Calculated properties

Task: estimate the DFT-r2SCAN result for KNaGdTaO5 (P4/nmm).
Answer: mean Bader charge (K) 0.85 e, mean Bader charge (Na) 0.87 e, mean Bader charge (Gd) 2.20 e, mean Bader charge (Ta) 2.83 e and mean Bader charge (O) -1.35 e

Task: estimate the r2SCAN+rVV10 result for CuFrNpSe3 (Cmcm).
Answer: mean Bader charge (Fr) 0.81 e, mean Bader charge (Cu) 0.35 e, mean Bader charge (Np) 1.87 e and mean Bader charge (Se) -1.01 e